First-principles data

Q: What does HISS give for a missing O atom near the interface of noncrystalline Al2O3 with the β-Ga2O3(-201) surface (1.9 Å from interface 2 in a-Al2O3, coordinated by 3 Al) (remark: one site in one model; a metastable level in HSE06; the same calculation in HSE06 missed its lab check)?
A: The transition level above valence band of β-Ga2O3 (+1/0) is 4.84 eV.